Simulation summary

PBEsol gives AgFeLiNi3O8 [R3m, #160] a volume of 9.9 Å³ per atom.